Computed values

compound	symmetry	case	theory	remark	result
Ni2Al3	P-3m1	interstitial Si	r2SCAN	not checked against measurements	formation energy above that of the most favorable Si site, at the Ni-rich extreme where the formation energy of a native defect falls to zero 1.80 eV; formation energy above that of the most favorable Si site, at the Al-rich extreme where the formation energy of a native defect falls to zero 1.17 eV; defect formation energy relative to the lowest-energy Si site, with chemical potentials halfway between their extremes 1.47 eV
InGaZnO4 (amorphous)	-	O atom (bonded to 3 Ga; 3.64 Å from the defect) at interstitial H (charge -1; as a hydroxyl; nearest metals Ga at 2.3 Å, In at 2.8 Å, In at 2.9 Å, In at 3.2 Å and In at 3.3 Å)	r2SCAN	not checked against measurements; a learned potential made the glass; it may ionize in a larger cell; metals trap two of the electrons, and in HSE06 such forms are almost never as stable as charge +1; without the cell's charged background, about 0.2 eV higher per unit of positive charge; with the core hole its sign may differ	O 1s binding energy shift in the initial-state approximation, relative to the O mean in the pristine film 0.42 eV; defect-induced initial-state shift in the O 1s binding energy of the same atom -0.03 eV
amorphous oxide of Ga and Zn in the atomic ratio 1:5	-	O atom (bonded to 4 Zn; 3.94 Å from the defect) at interstitial H (charge -1; as H on metal; nearest metals Zn at 1.7 Å, Zn at 1.8 Å, Zn at 2.6 Å, Zn at 3.3 Å and Zn at 3.3 Å)	r2SCAN	not checked against measurements; a learned potential made the glass; usually not the lowest form at this charge; without the cell's charged background, about 0.2 eV higher per unit of positive charge; with the core hole its sign may differ	O 1s binding energy shift in the initial-state approximation, relative to the O mean in the pristine film -0.23 eV; defect-induced initial-state shift in the O 1s binding energy of the same atom -0.12 eV
an isolated pair of neutral As and Pt atoms	-	lowest electronic state found, relative to the separate atoms	scalar-relativistic Hartree-Fock	not checked against measurements	interatomic potential energy U(r) at r = 0.35 Å 8839.8 eV; interatomic potential energy U(r) at r = 0.4 Å 6061.8 eV; interatomic potential energy U(r) at r = 0.45 Å 4281.8 eV; interatomic potential energy U(r) at r = 0.5 Å 3064.2 eV; interatomic potential energy U(r) at r = 0.6 Å 1602.7 eV; interatomic potential energy U(r) at r = 0.7 Å 897.8 eV
gaseous CoCp⁺	-	quartet, cation of: (cyclopentadienyl)cobalt	ωB97X-D3(BJ)	-	shortest centre–ligand Co–C bond distance 2.117 Å; max. central atom-ligand distance d(Co-C) 2.186 Å
amorphous oxide of In and Zn in the atomic ratio 1:1	-	In atom (neighbours O at 2.10, 2.21, 2.28, 2.37 and 2.45 Å; H at 1.84 Å; nearest metal In at 3.12 Å; 1.84 Å from the defect) at interstitial H (charge -1; as H on metal; nearest metals In at 1.8 Å, Zn at 1.9 Å, In at 2.5 Å, In at 2.8 Å and Zn at 2.8 Å)	LAK ΔSCF on r2SCAN geometries	not checked against measurements; a learned potential made the glass; usually not the lowest form at this charge; without the cell's charged background, about 0.2 eV higher per unit of positive charge	In 3d XPS binding energy shift vs. the mean over In atoms in the defect-free film 0.19 eV
P42/nmc tetragonal ZrO2, Sb on 6.25% of cation sites, compensating O vacancies on 1.56% of O sites	-	stress-free, one quasi-random Zr30Sb2O63 cell	r2SCAN+rVV10	not checked against measurements; the tetragonal cell is distorted, and is tetragonal only on average	ε∞ (mean) 5.17
amorphous In-Ga-Zn oxide (In:Ga:Zn = 1:3:2)	-	O atom (bonded to 1 In, 1 Ga and 1 Zn; 3.02 Å from the defect) at interstitial H (charge -1; as H on metal; nearest metals In at 1.8 Å, Zn at 2.0 Å, In at 2.8 Å, Ga at 2.9 Å and Zn at 3.2 Å)	HSE06 on r2SCAN geometries	such values missed their lab check; a learned potential made the glass; usually not the lowest form at this charge	¹⁷O quadrupolar coupling constant C_Q 5.50 MHz